GdScSi4 (space group I-4m2) / MACE-MPA-0 (machine-learned potential) (remark: without LO-TO splitting) / maximum zone-center phonon frequency (no LO-TO splitting) 467 cm^-1
sodium bismuth hafnium oxide NaBiHf2O6 (space group P4/mmm, tetragonal), external pressure of 20 GPa / r²SCAN / volume 12 A^3/atom
Ga6AsN5 (space group P31m, trigonal), +1.2% (0001) biaxial strain / GGA-PBEsol / volume 13 A^3/atom
CdCl2 (space group R-3m), +1% uniaxial strain along [11-20] / LDA / E_strained − E_unstrained 0.266 meV atom⁻¹ / stress along the uniaxial loading direction (positive for tension) 0.499 GPa
rocksalt ScSb (space group Fm-3m, cubic) / r²SCAN / density of states within about 0.2 eV of the Fermi energy 0.143 states/eV per atom
ordered ZnSe0.5S0.25Te0.25 (space group Pm, monoclinic), +1.5% (010) biaxial strain / GGA-PBE / direction-averaged hole mass m_h (harmonic mean) 0.238 m_0
rocksalt NaCl (space group Fm-3m, cubic) / PBE0 / calculated band-gap energy 7.2 eV; vs expt.: band gap = 8.5 eV (NaCl type)
InSbSTe2 (space group R3m, rhombohedral) / PBE+D3(BJ) / density 6.253 g/cm^3 / mean NN distance 2.853 Å / length of lattice vector a 4.104 Å / c 28.61 Å / average nearest-neighbor distance at the 3-coordinate In site 2.645 Å
RuV2NbO8 (space group Cm), +2.25% uniaxial strain along [001], other dimensions held / PET-OMat-S (machine-learned potential) / E_strained − E_unstrained 4.751 meV atom⁻¹ / stress along the uniaxial loading direction (positive for tension) 4.950 GPa
GaInN2 (space group R-3m), -3.6% biaxial strain in the (0001) plane / GGA-PBEsol / E_strained − E_unstrained 44.51 meV atom⁻¹ / ⟨σ_∥⟩ (tension positive) -19.00 GPa
zincblende Si0.5Ge0.5, -1% uniaxial deformation along [111] / Tersoff (force field) / lowest optical-branch frequency at the BZ center (negative for an imaginary mode) 448.1 cm^-1
AgH4YO4 (space group P2/m, monoclinic) / HSE06@PBE / calculated band-gap energy 3.3 eV
TiS3 (space group P21/m), on the lattice of HfS3 / rSCAN / calculated minimum direct band gap 0.762 eV; vs expt.: unstrained TiS3 (P21/m): band gap = 1.3 eV
Fe4N (space group Pm-3m), -0.5% uniaxial strain along [001] / SevenNet-0 (machine-learned potential) / E_strained − E_unstrained 0.293 meV atom⁻¹ / stress along the uniaxial loading direction (positive for tension) -1.867 GPa
cadmium mercury vanadium oxide CdHgV2O7 (space group C2, monoclinic) / r²SCANh / calculated band-gap energy 3.1 eV
manganese silver germanide MnAgGe (space group I4/mmm, tetragonal) / GGA-PBEsol / volume 16 A^3/atom
ordered InGa0.5Al0.5O3 (space group R3, rhombohedral) / revTPSS (remark: doubtful: it includes the strain energy of another functional's geometry) / formation energy per atom -2.0 eV atom⁻¹
WPO5 (space group Pnma, orthorhombic), -0.5% (001) biaxial strain / PET-OMAD-S (machine-learned potential) / E_strained − E_unstrained 0.450 meV atom⁻¹ / ⟨σ_∥⟩ (tension positive) -1.024 GPa
zirconium molybdenum nitride ZrMoN2 (space group P4/mmm, tetragonal) / PET-OMat-S (machine-learned potential) / lowest optical-branch frequency at the BZ center (negative for an imaginary mode) -160.6 cm^-1
indium gallium yttrium nitride InGa4YN6 (space group Cm, monoclinic) / GFN1-xTB (tight binding) / volume 13 A^3/atom
cadmium nickel oxide CdNi3O4 (space group Pm-3m, cubic) / revPBE / magnetization M 0.7 μB per atom
Ag2H2PCl (space group Pm, monoclinic) / PBE+D3(BJ) / formation energy per atom 0.1 eV atom⁻¹
ScGeSbTe4 (space group I-4m2), +1.5% biaxial strain in the (001) plane / GGA-PBE / lattice strain Δd/d_0 of the (001) planes -0.228 %
layered perovskite Sr2RuO4 (space group I4/mmm) / GGA-PBE / density of states within about 0.2 eV of the Fermi energy 0.483 states/eV per atom / spin polarization ratio near the Fermi energy 11.33 % / largest single-site spin moment (m_max) 0.208 μB